DFT results

DFT (r2SCAN) gives Lu$_3$PbC (lutetium lead carbide) [Pm$\bar{3}$m, No. 221] an average volume per atom of 21.5 Å^3/atom.
hybrid DFT (HSE06) predicts that elpasolite Cs$_2$NaScF$_6$ has a formation energy of -3.45 eV/atom.
r²SCAN+U gives CrGeO4 [I41md] a signed distance to the hull of all other phases (positive above) of 22 meV atom⁻¹.
r²SCAN+rVV10 predicts that BaCu$_2$O$_3$ (barium copper oxide) [Cmmm, No. 65] has a formation energy of -1.53 eV/atom.
r²SCAN+rVV10 predicts that U$_2$PN [P6$_3$/mmc, No. 194] has an average volume per atom of 18.3 Å^3/atom.
DFT (r2SCAN) gives intermetallic Pd$_2$HgIn [Fm$\bar{3}$m, No. 225] a net magnetization of 0.00 Bohr magnetons per atom.
HSEsol predicts that AgMg$_2$InTe$_4$ (silver magnesium indium telluride) [P$\bar{4}$2m, No. 111] has a formation energy of -0.68 eV/atom.
the RPA on the volume (on PBEsol's orbitals) gives NaRhGeO$_4$ [P$\bar{6}$, No. 174] a volume in the random-phase approximation of 10.08 Å^3/atom.